DFT results

Task: estimate the HSE06 result for B at an interstitial site (B_{i}) in monoclinic HfO2 (charge -2, spin 1/2, about C1 symmetry, nucleus: O with 1 B at 1.48 Å and 3 Hf at 2.08 to 2.24 Å, 1.48 Å from the atom with the most spin) (remark: this charge is never the stable one).
Answer: p-orbital spin population in the atom's PAW sphere 0.057 electrons

Task: estimate the HSE06 result for the P-H pair (P_{Si}–H_{i}) in alpha-quartz O2Si (space group P3221) (charge +1, spin 1/2, about C1 symmetry, nucleus: O with 1 P at 1.51 Å and 1 Si at 1.65 Å, 1.51 Å from the atom with the most spin) (remark: this charge is never the stable one).
Answer: p-orbital spin population in the atom's PAW sphere 0.082 electrons